Calculated properties

Task: estimate the r²SCAN ΔSCF on r²SCAN+rVV10 geometries result for a surface O atom (bonded to 2 H and 2 La; donating an H bond to Cl, donating an H bond to O; 0.2 Å above the adsorbate-free surface's top heavy atom) beside intact adsorbed HfCl4 on hydroxylated (0001) slab of hexagonal La2O3 (OH coverage: 10.0 nm⁻²) (surface coverage 0.83 nm⁻²) (remark: its lab check passed, but had no case like this; one of several forms of this termination; the surface is metastable, as it has a lower form; the substrate's O line converged slowly; a bond of the surface opens).
Answer: O 1s initial-state shift vs. the substrate line 2.19 eV